Calculated properties

PBEsol predicts that NiGe2 (C2/m, #12) has a bulk modulus B of 121 GPa.
M05-2X gives K3Na6SbAs2O12 (I222, #23) (keeping the Rb3Na6SbAs2O12 lattice) a computed band gap of 7.96 eV.
PBEsol gives ordered Cs0.5Li1.5S (P-4m2, #115) (remark: without LO-TO splitting) a top zone-centre optical mode of 356 cm^-1.
LDA gives BaSrCaFeO6 (F-43m, #216) (remark: doubtful: it includes the strain energy of another functional's geometry) an enthalpy of formation of -2.45 eV/atom.